{"compound": "NbOI2", "space_group": "C2", "system": "sheet, 1 layer", "method": "HSE06@PBE", "electron affinity χ [eV]": 3.80}
{"compound": "silicon arsenide (SiAs)", "system": "two-dimensional crystal", "method": "WC", "electron affinity χ [eV]": 3.54}
{"compound": "CuTe2Br(010) surface", "space_group": "P2_1/c", "system": "d_slab = 4.8 Å", "method": "DFT (PBE)", "electron affinity χ [eV]": 5.32}
{"compound": "osmium diselenide (OsSe2)", "system": "(001) surface slab, film thickness ~9 Å", "method": "DFT (PBEsol)", "electron affinity χ [eV]": 4.57}
{"compound": "GeSiO4(001) surface", "space_group": "C2", "system": "d_slab = 6.3 Å", "method": "RPBE", "electron affinity χ [eV]": 4.42}
{"compound": "BeZnS2(11-20) surface", "space_group": "R3m", "system": "d_slab = 9.0 Å", "method": "DFT (PBEsol)", "electron affinity χ [eV]": 3.61}
{"compound": "TiGaCl6", "space_group": "R3", "system": "sheet, 1 layer", "method": "DFT-LDA", "electron affinity χ [eV]": 5.37}
{"compound": "GeSi3C3Sn", "space_group": "R3m", "system": "(11-20) surface, 6.7 Å film", "method": "r2SCAN meta-GGA", "electron affinity χ [eV]": 4.31}
{"compound": "SnGe", "space_group": "P3m1", "system": "(11-20) surface, 8.6 Å film, hydrogen-capped", "method": "DFT (PBEsol)", "electron affinity χ [eV]": 3.88}
{"compound": "Al3B2P5(100) surface", "space_group": "Imm2", "system": "d_slab = 5.4 Å", "method": "DFT (PBEsol)", "electron affinity χ [eV]": 5.24}
{"compound": "chalcostibite copper antimony disulfide(010) surface", "system": "d_slab = 7.7 Å", "lab value": "CuSbS2 (Pnma): electron affinity 3.43 eV (XPS)", "method": "PBE+D3", "electron affinity χ [eV]": 4.34}
{"compound": "MoSeTe", "space_group": "P-3m1", "system": "sheet, 3 layers", "method": "DFT (PBE)", "remark": "doubtful", "electron affinity χ [eV]": 4.41}
{"compound": "CsKO(110) surface", "space_group": "F-43m", "system": "d_slab = 4.7 Å", "method": "PBE+D3(BJ)", "electron affinity χ [eV]": 1.24}
{"compound": "antimony telluride (Sb2Te3)", "space_group": "Pnma", "system": "two-dimensional crystal, 2 monolayers", "method": "DFT-LDA", "electron affinity χ [eV]": 4.13}
{"compound": "ZrPtS2Se2", "system": "two-dimensional crystal", "method": "DFT-LDA", "remark": "doubtful", "electron affinity χ [eV]": 5.19}
{"compound": "rock salt scandium nitride(001) surface", "system": "d_slab = 6.8 Å", "method": "r2SCAN meta-GGA", "electron affinity χ [eV]": 3.11}
{"compound": "α-quartz BeF2", "space_group": "P3121", "system": "(0001) surface, 12.2 Å film", "method": "DFT (PBEsol)", "electron affinity χ [eV]": 2.70}
{"compound": "Nb4SiTe4", "space_group": "Pbam", "system": "two-dimensional crystal, 2 monolayers", "method": "HSE06 hybrid DFT", "remark": "doubtful: the step to a band edge, which was taken from another method's bands, may not hold here", "electron affinity χ [eV]": 4.87}
{"compound": "AlH3", "space_group": "R-3c", "system": "(11-20) surface, 6.7 Å film", "method": "revPBE+D3(BJ)", "electron affinity χ [eV]": 4.28}
{"compound": "AuGaTe2", "space_group": "P3m1", "system": "(11-20) surface, 8.8 Å film", "method": "DFT (PBEsol)", "electron affinity χ [eV]": 4.06}
{"compound": "InGa3Se4", "space_group": "Cm", "system": "two-dimensional crystal, 2 monolayers", "method": "r2SCAN+D3(BJ)", "remark": "doubtful", "electron affinity χ [eV]": 4.10}
{"compound": "zirconia (ZrO2)", "space_group": "P4_2/nmc", "system": "(100) face, d_slab = 3.6 Å", "lab value": "ZrO2 (phase not stated): electron affinity 2.07 eV", "method": "DFT (PBEsol)", "electron affinity χ [eV]": 2.63}
{"compound": "CuZnO2", "space_group": "Pmma", "system": "(110) surface, 7.9 Å film", "method": "DFT (PBEsol)", "electron affinity χ [eV]": 4.71}
{"compound": "24H-cadmium iodide", "system": "two-dimensional crystal, 1L nanosheet", "method": "PBE+D3(BJ)", "electron affinity χ [eV]": 3.85}
{"compound": "InGaS2", "space_group": "P3m1", "system": "two-dimensional crystal, 2 monolayers", "method": "DFT-LDA", "electron affinity χ [eV]": 4.93}
{"compound": "WTiO4(100) surface", "space_group": "Imm2", "system": "d_slab = 8.0 Å", "method": "DFT (PBEsol)", "electron affinity χ [eV]": 3.32}
{"compound": "BeZn2S3(11-20) surface", "space_group": "P3m1", "system": "d_slab = 5.5 Å", "method": "DFT (PBEsol)", "electron affinity χ [eV]": 3.90}
{"compound": "HfTiS4", "space_group": "P2/m", "system": "two-dimensional crystal, 1L nanosheet", "method": "DFT-LDA", "electron affinity χ [eV]": 5.94}
{"compound": "La4S5O(010) surface", "space_group": "Cm", "system": "d_slab = 6.4 Å", "method": "DFT (PBE)", "electron affinity χ [eV]": 2.45}
{"compound": "InGa3Sb4(11-20) surface", "space_group": "R3m", "system": "d_slab = 6.7 Å", "method": "DFT (PBE)", "electron affinity χ [eV]": 4.45}
{"compound": "NaLi5P2", "space_group": "P3m1", "system": "(11-20) surface, 4.3 Å film", "method": "DFT (PBEsol)", "electron affinity χ [eV]": 2.19}
{"compound": "aluminum nitride (AlN)", "system": "(10-10) face, d_slab = 13.5 Å", "lab value": "AlN (wurtzite, P63mc): electron affinity 1.9 eV (298 K)", "method": "r2SCAN+D3(BJ)", "electron affinity χ [eV]": 2.68}